DFT results

Compound; Symmetry; Case; Method; Remark; Result
Cl2NbSe2; P-1, triclinic; 2D form, thickness 1 layer; TASK; -; m_e* 1.29 m_e
Rh5CuAl6; Immm; (001) surface, 6.4 Å film; vdW-DF3-opt1; doubtful; N(E) within ~0.2 eV of E_F 0.333 states/eV per atom
Be17Ta2; R-3m, rhombohedral; Be_Ta^{×}, 38-atom host supercell, Ta-rich regime; BEEF-vdW; doubtful: it includes the strain energy of another functional's geometry; energy of formation 2.71 eV
LiSe2Zr; P-3m1, trigonal; -; mBEEF; -; "N(E) within ~0.2 eV of E_F 0.405 states/eV per atom; average v_F 5.164 10⁵ m/s"
Nb3O10V; Pm, monoclinic; -; r²SCAN+D3(BJ); -; m_e* 1.23 m_e
CuS3ScSn; Cmc21, orthorhombic; (110)-oriented surface, 3.6 Å thick film; DFT (r2SCAN); -; specific surface energy 0.46 J m⁻²
FeMnNi3Pt; P4mm, tetragonal; (110)-oriented surface, 3.7 Å thick film; hybrid DFT (HSE06); -; work function 4.54 eV
Ag2BiAlS4; Pmn21; P substituting for S (site 1 of 3), 12.5% P; hybrid DFT (HSE06); -; "computed widest band gap in the vicinity of the Fermi level 1.498 eV; computed HOMO-LUMO gap 0.000 eV"
PdRh2; I4/mmm, tetragonal; Cu_Rh, substituted fraction x = 1/18; PET-OMat-S (machine-learned potential); -; substitution energy E_sub 0.11 eV
Co2PdNi2; -; (10-11) film, about 9 Å thick (on the ordered crystal's own axes), with Pt for the outermost Pd; DFT (r2SCAN); -; work function 4.77 eV
L10 IrNb; -; Na_Ir, substituted fraction x = 1/16; hybrid DFT (HSE06); -; N(E) within ~0.4 eV of E_F 0.561 states/eV per atom
AgMnS4Zn2; I-42m, tetragonal; Se_S, substituted fraction x = 1/16; DFT (r2SCAN); -; "N(E) within ~0.4 eV of E_F 0.268 states/eV per atom; spin polarization near E_F 98.11 %; cell spin magnetic moment 16 Bohr magnetons; largest atomic spin magnetic moment 3.942 Bohr magnetons"
Li4WO5; P-1; Co substituting for Li (site 2 of 5), 1 in 16; r²SCAN+rVV10; -; "cell spin magnetic moment 2 Bohr magnetons; largest atomic spin magnetic moment 2.101 Bohr magnetons"
double perovskite barium holmium niobate; -; Rb_Ba, substituted fraction x = 1/8; DFT (PBEsol); -; substitution energy E_sub 3.09 eV
CdClI; -; F substituting for Cl in a sheet, 1 in 12; DFT (PBEsol); -; EA 3.55 eV
Cl4K2O2Os; I4/mmm, tetragonal; (101)-oriented surface, 5.4 Å thick film; hybrid DFT (HSE06); -; "mean nearest-neighbour (NN) spacing 2.273 Å; film thickness t from the outermost nuclear positions 2.945 Å; shortest interatomic contact 1.721 Å"
Ta3Nb2C2N3; P3m1; neutral N vacancy (next to 6 Ta), 40-atom cell; optB88-vdW; -; N(E) within ~0.4 eV of E_F 0.438 states/eV per atom
KNaRb4Sb2; P-6m2, hexagonal; As_Sb (next to 3 K and 8 Rb), substituted fraction x = 1/8; DFT (r2SCAN); -; substitution energy E_sub 0.34 eV
Ag3GeS4; Pmn21; -; PET-MAD-S 1.6 (machine-learned potential); without LO-TO splitting; ω_max(Γ) 341 1/cm
CdZnS2; Pna21; (010) surface, 11.9 Å film; DFT (r2SCAN); -; computed E_gap 2.48 eV
Al7Co8W; Fd-3m, cubic; widely separated impurity pair; DFT (r2SCAN); -; "N(E) within ~0.4 eV of E_F 0.443 states/eV per atom; spin polarization near E_F 43.84 %; cell spin magnetic moment 6.994 Bohr magnetons; largest atomic spin magnetic moment 0.703 Bohr magnetons; pair interaction energy E_int (negative values indicate attraction) -0.159 eV"
Au5In3; Cmcm; neutral In vacancy (9-fold site), 32-atom cell; DFT (PBEsol); -; N(E) within ~0.4 eV of E_F 0.346 states/eV per atom
Cu3PdSn4Sr2; C222, orthorhombic; Zr_Sr, substituted fraction x = 1/6; vdW-DF2; doubtful: it includes the strain energy of another functional's geometry; substitution energy E_sub 2.61 eV
Al2CuRu3; P-3m1, trigonal; (10-10)-oriented surface, 3.6 Å thick film; HSE12s; -; work function 4.40 eV